{"formula": "CaTiO3 (calcium titanate)", "sg": "R-3", "case": "temperature: 600", "xc": "DFT (r2SCAN)", "proportion of heat-carrying phonon scattering due to four-phonon interactions in an r2SCAN BTE calculation at 600 K [%]": 9, "mean free path above which phonons carry half of the heat at 600 K (Boltzmann transport, r²SCAN) [nm]": 16.4}